DFT results

LAK gives monoclinic ordered Ga0.125Al0.875Sb0.25As0.75 (Pm, #6) a calculated minimum direct energy gap of 1.393 eV.